[PET-OMat-S (machine-learned potential)] hexagonal diamond tin [P63/mmc, hexagonal], -2% biaxial strain parallel to (11-20) (remark: without LO-TO splitting): highest-frequency Γ mode without LO–TO splitting = 189 cm^-1; vs expt.: unstrained Sn (β-Sn, I41/amd): highest zone-centre phonon 132.5 cm⁻¹ (Γ5 mode, neutron scattering)
[PET-OMat-S (machine-learned potential)] PtBi4 [P4/nbm, tetragonal]: incompressibility = 65 GPa
[r²SCAN] Al3As2Sb [Cm, monoclinic]: cell volume per atom = 25.0 A^3/atom
[PBE] NbSSe, two-dimensional (2D) nanosheet, in-plane strain: +1.5%, biaxial: average DOS within approximately ±0.2 eV of the Fermi level = 0.976 states/eV per atom, strain energy E_s = 5.786 meV atom⁻¹, average in-plane stress σ_2D (+ tensile, − compressive) = 1.848 N/m